First-principles data

α-cristobalite SiO2(101) surface with 4.9 single silanol groups/nm², reaction O-H* + Ti(OEt)4 → O-Ti(OEt)3* + EtOH (first ligand exchange), 1.63 nm² supercell / RPBE//r²SCAN+rVV10 (remark: r2SCAN+rVV10 missed its lab check on barriers) / forward barrier from the adsorbed state 0.74 eV / TS energy relative to isolated reactants 0.78 eV / reverse barrier from the adsorbed products 0.55 eV / maximum rise in energy from any state to a later one on the full reaction and desorption profile 0.78 eV
bare GaAs(110), etch step (*As)(*Br)GaBr2 → the surface without it + GaBr3(g) (GaBr3 leaving; once the site has reacted with 3 Br2), 1.35 nm² cell / r²SCAN+rVV10 (remark: not checked against measurements; no saddle was found) / activation energy 1.11 eV
(0001) face of β-Si3N4 bearing 6.0 NH2 and 6.0 NH per 100 Å², reaction Ta-N-H* + BCl3 → Ta-N-BCl2* + HCl (next cycle's ligand exchange; following N-H* + TaCl5 → N-TaCl4* + HCl and then N-TaCl4* + NH3 → N-TaCl3(NH2)* + HCl and then N-TaCl3(NH2)* + NH3 → N-TaCl2(NH2)2* + HCl and then N-TaCl2(NH2)2* + NH3 → N-TaCl(NH2)3* + HCl and then N-TaCl(NH2)3* + NH3 → N-Ta(NH2)4* + HCl; the grafted Ta is bonded to one NH of the surface), 1.50 nm² supercell / r²SCAN+rVV10 (remark: this method missed its lab check on barriers) / forward barrier from the adsorbed state 0.94 eV / TS energy relative to isolated reactants -1.20 eV / reverse barrier, transition-state energy minus that of an intermediate 0.81 eV / maximum rise in energy from any state to a later one on the full reaction and desorption profile 1.53 eV
hydroxylated hexagonal La2O3(0001) surface with 10.0 OH/nm², reaction OH* + HCOOH → O2CH* + H2O (surface group's replacement), 1.20 nm² surface cell / r²SCAN+rVV10 (remark: not checked against measurements; no saddle was found; the product isn't quite the equation's) / activation energy relative to the initial point of the path 0.00 eV / maximum uphill energy along the full pathway through desorption, from any state to any later one 0.41 eV
hydroxylated α-Al2O3(0001), with 15.3 bridging OH per nm², reaction O-H* + Zr(OMe)4 → O-Zr(OMe)3* + MeOH (first ligand exchange), 1.37 nm² cell / HSE06-D3(BJ)//r²SCAN+rVV10 (remark: r2SCAN+rVV10 missed its lab check on barriers) / forward barrier from the adsorbed state 0.33 eV / TS energy relative to isolated reactants -1.70 eV / reverse barrier from the adsorbed products 0.63 eV / maximum rise in energy from any state to a later one on the full reaction and desorption profile 0.69 eV
pristine wurtzite ZnO(10-10), reaction AlMe2* → AlMe* + Me* (further dissociation; following AlMe3 → AlMe2* + Me*; the grafted Al is bonded to two O and one Zn of the surface), 1.34 nm² surface cell / RPBE//r²SCAN+rVV10 (remark: not checked against measurements) / activation energy 0.19 eV / reverse activation energy 0.34 eV
amorphous Si2N2O with 1.7 NH2, 3.4 OH and 3.4 NH per nm², reaction NH2* + N2H4 → NHNH2* + NH3 (surface group's replacement), 1.18 nm² supercell / HSE06-D3(BJ)//r²SCAN+rVV10 (remark: not checked against measurements; its edge-sharing tetrahedra may be unusually reactive; one patch of a glass that a learned potential made) / forward barrier from the adsorbed state 1.54 eV / TS energy relative to isolated reactants 0.58 eV / reverse barrier from the adsorbed products 1.16 eV
(2×1)-reconstructed Ge(100) surface with one OH/H pair on every dimer and all OH on the same side of the row, etch step (*Ge)2(*GeH)Ge(OH) + HF(g) → (*Ge)2(*GeH)GeF + H2O(g) (HF replacing OH), at the Ge (initially O 1.80 Å, Ge 2.44/2.45/2.52 Å) where the 1.80 Å bond breaks, 1.28 nm² cell area / r²SCAN+rVV10 (remark: this method missed its lab check on barriers) / forward barrier from the adsorbed state 0.54 eV / TS energy relative to isolated reactants -0.28 eV / reverse barrier from the adsorbed products 0.60 eV / largest forward energy span between any two states of the reaction profile, including desorption 0.60 eV
hydroxylated m-HfO2(-111) (2.3 terminal OH, 2.3 bridging OH and 2.3 H2O per nm²), reaction O-H* + SiH3(NiPr2) → O-SiH3* + HNiPr2 (first ligand exchange), 1.31 nm² surface cell / HSE06-D3(BJ)//r²SCAN+rVV10 (remark: r2SCAN+rVV10 missed its lab check on barriers; a higher saddle may lie on the way) / Ea (relative to the adsorbed state) 0.18 eV / ETS relative to separated reactants -0.68 eV
amorphous GeSe, reaction Ge-Ge + HF → Ge-F + H-Ge of one molecule with one Ge-Ge bond, at the bond with the lowest transition state found / r²SCAN on r²SCAN+rVV10 geometries (remark: barely checked against measurements; a learned potential made the glass; probably about 0.2 eV too low, to judge by coupled cluster on molecules) / ΔE‡ relative to the molecule's lowest minimum beside the bond 0.70 eV
hydroxylated m-ZrO2(-111) (2.3 terminal OH, 2.3 bridging OH and 2.3 H2O per nm²), reaction O-H* + InMe3 → O-InMe2* + CH4 (first ligand exchange), 1.33 nm² surface cell / RPBE//r²SCAN+rVV10 (remark: r2SCAN+rVV10 missed its lab check on barriers; other bonds change too) / Ea (relative to the adsorbed state) 0.53 eV / maximum uphill energy along the full pathway through desorption, from any state to any later one 0.82 eV
otherwise clean GaN(10-10) surface, reaction NH3(g) + CH3* → NH2* + CH4(g) (exchange with a surface group; the molecule's H atom bonds to the surface group's C atom, and the rest of the molecule stays on the surface) at a surface In atom next to N, adjacent N-H group, surface supercell of 1.32 nm² / HSE06-D3(BJ)//r²SCAN+rVV10 (remark: not checked against measurements) / Ea (relative to the adsorbed state) 1.66 eV / ETS relative to separated reactants 0.04 eV / reverse barrier from the adsorbed products 0.90 eV